{"compound": "Ca6HfSe2S6", "space_group": "Fm-3m, #225", "method": "PBEsol", "atomic volume [A^3/atom]": 24.2}
{"compound": "CsRbO", "space_group": "F-43m", "method": "r2SCAN", "ΔHf [eV atom⁻¹]": -1.07}
{"compound": "VPt5", "space_group": "P4/mmm, #123", "method": "r²SCAN+rVV10", "average DOS within approximately ±0.2 eV of the Fermi level [states/eV per atom]": 1.116}
{"compound": "TiNbGa2As2", "space_group": "P4mm, #99", "method": "LDA", "atomic volume [A^3/atom]": 16.1}